Calculated properties

We ran MACE-MPA-0 (machine-learned potential) on ScAsO4 (I41/a) and found that its bulk modulus is 154 GPa. When Rh3V2 (#71) (at 8 GPa) is calculated with DFT-HSE06, the density of states within about 0.2 eV of the Fermi level is 0.661 states/eV per atom. We ran DFT-PBEsol on MnSbO2I (#11) (remark: not the ground state) and found that its elastic Debye temperature is 214.3 K. We ran WC on ZrTa2N3 (#190) (remark: doubtful: it includes the strain energy of another functional's geometry) and found that its formation energy is -1.7 eV per atom. When GaMnGe (#129) (-3.6% (100) biaxial strain) is calculated with DFT-HSE06 (remark: doubtful), the volume is 16 Å³ per atom. When rhombohedral BN (uniaxial strain ε = +3% along [11-20]) is calculated with r2SCAN+rVV10, the energy relative to the unstrained cell is 20.51 meV/atom and the uniaxial stress, positive in tension is 24.83 GPa. We ran PET-OMAD-S (machine-learned potential) on Ga2InAs3 (#44) and found that its bulk modulus is 59 GPa. We ran Stillinger-Weber (force field) on Hg3S2Se (#44) (at the lattice parameters of Cd3S2Se) (remark: without LO-TO splitting) and found that its highest zone-center phonon frequency is 349 cm⁻¹.